Computed values

[harmonic transition-state theory on rev-vdW-DF2] Hf(NH3)Br* dissociation to Hf(NH3)* + Br* on the HfN(100) surface exposing both Hf and N (remark: this method missed its lab check on barriers): decadic logarithm of the forward rate coefficient in s⁻¹ at 200 °C = 6.7, decadic logarithm of the forward rate coefficient in s⁻¹ at 300 °C = 7.6, decadic logarithm of the forward rate coefficient in s⁻¹ at 400 °C = 8.3
[rev-vdW-DF2//r²SCAN+rVV10] fluorinated rutile SnO2(110), with 9.3 F per nm², reaction Sn(OCH3)2* + F* + CH3OH(g) → Sn(OCH3)3* + HF(g) at a top Sn atom (originally bonded to 5 O and 1 F), 1.29 nm² cell (remark: not checked against measurements; a state may be metastable; sensitive to the slab's thickness; the last uptake includes an O atom's return to its site): reaction energy of the ligand's uptake = 0.79 eV
[RPBE//r²SCAN+rVV10] fluorinated (-111)-oriented slab of monoclinic ZrO2 with 18.0 × 10¹⁴ fluorine atoms per cm², reaction Zr* + 4 F* + 2 HCl(g) → Zr vacancy + ZrF2Cl2(g) + 2 HF(g) at a top Zr atom (originally bonded to 6 F; already out on the surface, 6.4 Å from its lattice site), rebuilt surface geometry, in-plane cell area 1.33 nm² (remark: r2SCAN+rVV10 missed its lab check on which materials etch; the surface has many rebuilt forms, and lower ones may exist; the surface is metastable, as it has a lower form): net reaction energy per atom removed = 1.38 eV
[r²SCAN+rVV10] single In adatom on clean TaC(100) (remark: this method missed its lab check on barriers): ΔE_hop, easy direction = 0.191 eV
[HSE06 ΔSCF] HfO2 on InGa3Zn2O8 (both amorphous), O atom (bonded to 3 Hf at 2.07 to 2.20 Å and 1 In at 2.45 Å; 2.5 Å from the defect's centre; 0.6 Å into the amorphous HfO2 from the interface) at an O vacancy (charge 0; 2.0 Å into the amorphous HfO2 from the interface) in a stack (remark: atoms' shifts narrowly missed their lab check; one small model of the interface; this charge may be bound only by the small cell): EB − ⟨EB⟩ for O 1s (average taken inside the amorphous HfO2 without the defect) = 0.65 eV
[HSE06 ΔSCF on r²SCAN+rVV10 geometries] amorphous Ta2O5 with 4.7 OH per nm², surface Ta atom (bonded to 5 O, and to Cl of the adsorbate; 1.9 Å below the adsorbate-free surface's top heavy atom) beside reacted HCl (split into Cl (on Ta) and H (on O)), coverage 0.79 per nm² (remark: its lab check passed, but had no case like this; one small patch, and a learned potential made the glass; the surface is metastable, as it has a lower form; its calibration, in a metal, may not carry over; other products may be lower; less sure for a transition metal in a compound): BE(Ta 4f7/2) relative to E_vac of the surface prior to adsorption (single-line experimental calibration) = 31.20 eV
[HSE06 (partly with r²SCAN force constants) + T-matrix and Boltzmann transport] beta-Si3N4 (P63/m), Sr_Si, charge state -2, off-site Sr (interstitial–vacancy-like), free-carrier scattering neglected, defect concentration 1×10²⁰ cm⁻³, directionally averaged (remark: the same calculation in r2SCAN missed its lab check on dopants that give free carriers; this method makes the pure crystal's conductivity far too high): κL (300 K, defect mass perturbation only) = 106 W/(m K)
[PBEsol on rescaled r²SCAN geometries] cubic Al-Sc compound Al3Sc (Pm-3m), Br trapped at a vacancy of Sc, vacancy creation plus Br insertion beside 12 Al, HBr dissociating to supply Br and give off H2, removed Sc at the pure element's chemical potential (remark: not checked against measurements): E_sol (no ZPE) = 4.15 eV, energy of solution corrected for zero-point vibrations using r2SCAN frequencies = 4.14 eV
[transition-state theory on r²SCAN+rVV10] lone Bi adatom at a square-microfaceted A step on Au(111) (remark: this method missed its lab check on barriers; the prefactor is assumed, and may be tenfold off; only a scale, as the barrier is under 3 kT): per-path rate constant for interlayer exchange down the step at 25 °C = 1.2e+11 s⁻¹, per-path rate constant for interlayer exchange down the step at 100 °C = 2.1e+11 s⁻¹, per-path rate constant for interlayer exchange down the step at 250 °C = 3.8e+11 s⁻¹, per-path rate constant for interlayer exchange down the step at 400 °C = 5.3e+11 s⁻¹
[LAK on r²SCAN geometries] InGaZnO4 in a low-density amorphous state at 5.24 g/cm³, O atom (neighbours Zn at 1.91 Å (which has 3 O), In at 2.06 Å (4 O), In at 2.29 Å (6 O); 1.98 Å from the defect) with the most spin in its sphere at an O vacancy with one H 3.8 Å away (charge 0; as H on metal; the missing O was bonded to 1 In and 2 Zn; the metals nearest to the vacant site are Zn at 1.8 Å, In at 1.9 Å, Zn at 2.1 Å, Zn at 2.5 Å and Zn at 3.2 Å) (remark: not checked against measurements; a learned potential made the glass; this form is never the stable one in HSE06): one-third of the trace of the ¹⁷O hyperfine tensor = -74.0 MHz, principal ¹⁷O hyperfine coupling constant of smallest magnitude = -52.0 MHz, intermediate-magnitude ¹⁷O A-tensor principal component = -53.0 MHz, principal ¹⁷O hyperfine coupling constant of largest magnitude = -118 MHz
[harmonic transition-state theory on RPBE//rev-vdW-DF2] dissociation of adsorbed PtF6 into adsorbed PtF5 and adsorbed F on the Si-terminated (011) surface of PtSi (b < a < c setting) precovered with 2.5 H per nm², simulation cell of 1.58 nm² in the surface plane (remark: it may split as it lands; may be too fast, as any rise to the separated fragments isn't counted; further bonds break past the saddle): decadic logarithm of the forward rate coefficient in s⁻¹ at 200 °C = 12.7, decadic logarithm of the forward rate coefficient in s⁻¹ at 300 °C = 12.7, decadic logarithm of the forward rate coefficient in s⁻¹ at 400 °C = 12.8
[r2SCAN] aluminum (111) (clean starting surface, added oxygen coverage 4.8 nm⁻²), recoil ejection of Al from the surface, outward kick perpendicular to the surface on the Al atom (8 Al-Al plus 2 Al-O surface bonds, 0.70 Å below the top atom), 0.83 nm² supercell at 0 K (remark: this method missed its lab check on differences between elements' cohesive energies): energy cost of removing a neutral aluminum atom with all atomic positions fixed = 6.22 eV